Within DFT-r2SCAN, cubic NbRhGe (F-43m) is found to have a max. longitudinal piezo coefficient e of 0.14 C m⁻², a maximum longitudinal piezoelectric strain coefficient of 0.7 pC/N, a largest shear piezoelectric strain coefficient of 1.3 pC/N, a hydrostatic piezoelectric strain coefficient (magnitude) of 0.0 pC/N, a highest longitudinal piezoelectric coefficient g of 2.8 mV m/N and a maximum thickness-mode electromechanical coupling coefficient k_t² of 0.0 %.
Within PBEsol+U, trigonal LaIrSbO<sub>6</sub> (P312) is found to have a max. longitudinal piezo coefficient e of 0.28 C m⁻², a maximum longitudinal piezoelectric strain coefficient of 3.4 pC/N, a largest shear piezoelectric strain coefficient of 7.6 pC/N, a hydrostatic piezoelectric strain coefficient (magnitude) of 0.0 pC/N, a highest longitudinal piezoelectric coefficient g of 22.9 mV m/N and a maximum thickness-mode electromechanical coupling coefficient k_t² of 0.2 %.
tetragonal Zr<sub>2</sub>Ni<sub>2</sub>GaSb (I-42d) was studied in DFT-r2SCAN, where its max. longitudinal piezo coefficient e equals 0.25 C m⁻², its maximum longitudinal piezoelectric strain coefficient equals 1.7 pC/N, its largest shear piezoelectric strain coefficient equals 3.0 pC/N, its hydrostatic piezoelectric strain coefficient (magnitude) equals 0.0 pC/N, its highest longitudinal piezoelectric coefficient g equals 7.4 mV m/N and its maximum thickness-mode electromechanical coupling coefficient k_t² equals 0.1 %.
Within r²SCAN+rVV10 and r²SCAN, Ba4SbPO (I4mm) is found to have a max. longitudinal piezo coefficient e of 0.31 C m⁻², a maximum longitudinal piezoelectric strain coefficient of 6.0 pC/N, a largest shear piezoelectric strain coefficient of 6.4 pC/N, a hydrostatic piezoelectric strain coefficient (magnitude) of 1.8 pC/N, a highest longitudinal piezoelectric coefficient g of 41.1 mV m/N and a maximum thickness-mode electromechanical coupling coefficient k_t² of 1.0 %.
orthorhombic ZnAlON (Pmc2<sub>1</sub>) was studied in DFT-r2SCAN, where its max. longitudinal piezo coefficient e equals 1.43 C m⁻², its maximum longitudinal piezoelectric strain coefficient equals 6.3 pC/N, its largest shear piezoelectric strain coefficient equals 8.5 pC/N, its hydrostatic piezoelectric strain coefficient (magnitude) equals 1.6 pC/N, its highest longitudinal piezoelectric coefficient g equals 72.4 mV m/N and its maximum thickness-mode electromechanical coupling coefficient k_t² equals 8.0 %.
Within r²SCAN and HSE06, trigonal SrPtIrO<sub>6</sub> (P312) is found to have a max. longitudinal piezo coefficient e of 0.18 C m⁻², a maximum longitudinal piezoelectric strain coefficient of 2.6 pC/N, a largest shear piezoelectric strain coefficient of 5.9 pC/N, a hydrostatic piezoelectric strain coefficient (magnitude) of 0.0 pC/N, a highest longitudinal piezoelectric coefficient g of 20.0 mV m/N and a maximum thickness-mode electromechanical coupling coefficient k_t² of 0.1 %.
trigonal YTiSbO<sub>6</sub> (P312) was studied in DFT-r2SCAN, where its max. longitudinal piezo coefficient e equals 0.03 C m⁻², its maximum longitudinal piezoelectric strain coefficient equals 0.9 pC/N, its largest shear piezoelectric strain coefficient equals 5.1 pC/N, its hydrostatic piezoelectric strain coefficient (magnitude) equals 0.0 pC/N, its highest longitudinal piezoelectric coefficient g equals 4.8 mV m/N and its maximum thickness-mode electromechanical coupling coefficient k_t² equals 0.0 %.
Within r²SCAN+U and HSE06, PbVO3 (P4mm) is found to have a max. longitudinal piezo coefficient e of 1.74 C m⁻², a maximum longitudinal piezoelectric strain coefficient of 38.9 pC/N, a largest shear piezoelectric strain coefficient of 28.8 pC/N, a hydrostatic piezoelectric strain coefficient (magnitude) of 35.6 pC/N, a highest longitudinal piezoelectric coefficient g of 248 mV m/N and a maximum thickness-mode electromechanical coupling coefficient k_t² of 38.3 %.
Zr2Pt2AlSb (I-42d) was studied in DFT-r2SCAN, where its max. longitudinal piezo coefficient e equals 0.24 C m⁻², its maximum longitudinal piezoelectric strain coefficient equals 1.6 pC/N, its largest shear piezoelectric strain coefficient equals 2.9 pC/N, its hydrostatic piezoelectric strain coefficient (magnitude) equals 0.0 pC/N, its highest longitudinal piezoelectric coefficient g equals 8.9 mV m/N and its maximum thickness-mode electromechanical coupling coefficient k_t² equals 0.1 %.
rhombohedral ScNbNi<sub>2</sub>Sn<sub>2</sub> (R3m) was studied in DFT-r2SCAN, where its max. longitudinal piezo coefficient e equals 0.43 C m⁻², its maximum longitudinal piezoelectric strain coefficient equals 2.9 pC/N, its largest shear piezoelectric strain coefficient equals 5.3 pC/N, its hydrostatic piezoelectric strain coefficient (magnitude) equals 0.7 pC/N, its highest longitudinal piezoelectric coefficient g equals 12.0 mV m/N and its maximum thickness-mode electromechanical coupling coefficient k_t² equals 0.3 %.
Y2In2SeS3 (P3m1) was studied in r²SCAN+rVV10 and r²SCAN, where its max. longitudinal piezo coefficient e equals 1.13 C m⁻², its maximum longitudinal piezoelectric strain coefficient equals 11.6 pC/N, its largest shear piezoelectric strain coefficient equals 8.2 pC/N, its hydrostatic piezoelectric strain coefficient (magnitude) equals 15.8 pC/N, its highest longitudinal piezoelectric coefficient g equals 25.2 mV m/N and its maximum thickness-mode electromechanical coupling coefficient k_t² equals 3.2 %.
trigonal BaGeTeO<sub>6</sub> (P312) was studied in DFT-r2SCAN, where its max. longitudinal piezo coefficient e equals 0.09 C m⁻², its maximum longitudinal piezoelectric strain coefficient equals 1.0 pC/N, its largest shear piezoelectric strain coefficient equals 3.0 pC/N, its hydrostatic piezoelectric strain coefficient (magnitude) equals 0.0 pC/N, its highest longitudinal piezoelectric coefficient g equals 10.9 mV m/N and its maximum thickness-mode electromechanical coupling coefficient k_t² equals 0.0 %.
Within DFT-r2SCAN, orthorhombic Zn<sub>2</sub>SnSiN<sub>4</sub> (Pmn2<sub>1</sub>) is found to have a max. longitudinal piezo coefficient e of 0.88 C m⁻², a maximum longitudinal piezoelectric strain coefficient of 3.5 pC/N, a largest shear piezoelectric strain coefficient of 5.4 pC/N, a hydrostatic piezoelectric strain coefficient (magnitude) of 0.4 pC/N, a highest longitudinal piezoelectric coefficient g of 33.5 mV m/N and a maximum thickness-mode electromechanical coupling coefficient k_t² of 2.1 %.
Within DFT-r2SCAN, half-Heusler VRuSb is found to have a max. longitudinal piezo coefficient e of 3.02 C m⁻², a maximum longitudinal piezoelectric strain coefficient of 30.0 pC/N, a largest shear piezoelectric strain coefficient of 52.0 pC/N, a hydrostatic piezoelectric strain coefficient (magnitude) of 0.0 pC/N, a highest longitudinal piezoelectric coefficient g of 53.0 mV m/N and a maximum thickness-mode electromechanical coupling coefficient k_t² of 8.0 %.
trigonal BaSrZn<sub>2</sub>O<sub>2</sub>Te<sub>2</sub> (P3m1) was studied in DFT-r2SCAN, where its max. longitudinal piezo coefficient e equals 0.33 C m⁻², its maximum longitudinal piezoelectric strain coefficient equals 6.1 pC/N, its largest shear piezoelectric strain coefficient equals 13.8 pC/N, its hydrostatic piezoelectric strain coefficient (magnitude) equals 2.8 pC/N, its highest longitudinal piezoelectric coefficient g equals 60.7 mV m/N and its maximum thickness-mode electromechanical coupling coefficient k_t² equals 1.4 %.
Within DFT-r2SCAN, tetragonal Ag<sub>2</sub>BeSiSe<sub>4</sub> (I-4) is found to have a max. longitudinal piezo coefficient e of 0.25 C m⁻², a hydrostatic piezoelectric strain coefficient (magnitude) of 0.0 pC/N, a highest longitudinal piezoelectric coefficient g of 73.7 mV m/N, a maximum thickness-mode electromechanical coupling coefficient k_t² of 0.7 %, a largest thin-film piezoelectric coefficient e<sub>31</sub>,f of 0.36 C m⁻² and a (e<sub>31</sub>,f²/ε)_max of 1.6 GPa.
Within r²SCAN+rVV10 and r²SCAN, Cu2MgSiTe4 (I-42m, no. 121) is found to have a max. longitudinal piezo coefficient e of 0.03 C m⁻², a maximum longitudinal piezoelectric strain coefficient of 0.5 pC/N, a largest shear piezoelectric strain coefficient of 1.2 pC/N, a hydrostatic piezoelectric strain coefficient (magnitude) of 0.0 pC/N, a highest longitudinal piezoelectric coefficient g of 5.6 mV m/N and a maximum thickness-mode electromechanical coupling coefficient k_t² of 0.0 %.
orthorhombic Mn<sub>2</sub>SiO<sub>3</sub>(OH)<sub>2</sub>·H<sub>2</sub>O (Pca2<sub>1</sub>) was studied in r²SCAN+U+rVV10 and HSE06, where its max. longitudinal piezo coefficient e equals 0.43 C m⁻², its maximum longitudinal piezoelectric strain coefficient equals 2.8 pC/N, its largest shear piezoelectric strain coefficient equals 5.0 pC/N, its hydrostatic piezoelectric strain coefficient (magnitude) equals 4.0 pC/N, its highest longitudinal piezoelectric coefficient g equals 39.8 mV m/N and its maximum thickness-mode electromechanical coupling coefficient k_t² equals 1.6 %.
orthorhombic Cu<sub>8</sub>GeS<sub>6</sub> (Pmn2<sub>1</sub>) was studied in DFT-r2SCAN, where its max. longitudinal piezo coefficient e equals 1.42 C m⁻², its maximum longitudinal piezoelectric strain coefficient equals 33.9 pC/N, its largest shear piezoelectric strain coefficient equals 43.2 pC/N, its hydrostatic piezoelectric strain coefficient (magnitude) equals 12.8 pC/N, its highest longitudinal piezoelectric coefficient g equals 149 mV m/N and its maximum thickness-mode electromechanical coupling coefficient k_t² equals 12.0 %.
Within r²SCAN+rVV10 and r²SCAN, triclinic AsOF<sub>3</sub> (arsenic oxide trifluoride) (P1) is found to have a max. longitudinal piezo coefficient e of 0.47 C m⁻² and a maximum thickness-mode electromechanical coupling coefficient k_t² of 6.6 %.
tetragonal Sr<sub>4</sub>SbAsO (I4mm) was studied in r²SCAN+rVV10 and r²SCAN, where its max. longitudinal piezo coefficient e equals 0.74 C m⁻², its maximum longitudinal piezoelectric strain coefficient equals 11.7 pC/N, its largest shear piezoelectric strain coefficient equals 11.4 pC/N, its hydrostatic piezoelectric strain coefficient (magnitude) equals 5.4 pC/N, its highest longitudinal piezoelectric coefficient g equals 85.5 mV m/N and its maximum thickness-mode electromechanical coupling coefficient k_t² equals 5.3 %.
Within r²SCAN+rVV10 and r²SCAN, monoclinic BiSnBS<sub>4</sub> (P2<sub>1</sub>) is found to have a max. longitudinal piezo coefficient e of 0.27 C m⁻², a maximum longitudinal piezoelectric strain coefficient of 8.9 pC/N, a largest shear piezoelectric strain coefficient of 27.2 pC/N, a hydrostatic piezoelectric strain coefficient (magnitude) of 6.5 pC/N, a highest longitudinal piezoelectric coefficient g of 48.5 mV m/N and a maximum thickness-mode electromechanical coupling coefficient k_t² of 1.0 %.
Within DFT-r2SCAN, tetragonal Mg<sub>2</sub>SeS (P-4m2) is found to have a max. longitudinal piezo coefficient e of 0.30 C m⁻², a maximum longitudinal piezoelectric strain coefficient of 5.3 pC/N, a largest shear piezoelectric strain coefficient of 9.1 pC/N, a hydrostatic piezoelectric strain coefficient (magnitude) of 0.0 pC/N, a highest longitudinal piezoelectric coefficient g of 87.8 mV m/N and a maximum thickness-mode electromechanical coupling coefficient k_t² of 1.7 %.
Ag2CuAsS4 (I-4) was studied in DFT-r2SCAN, where its max. longitudinal piezo coefficient e equals 0.39 C m⁻², its hydrostatic piezoelectric strain coefficient (magnitude) equals 0.0 pC/N and its largest thin-film piezoelectric coefficient e<sub>31</sub>,f equals 0.53 C m⁻².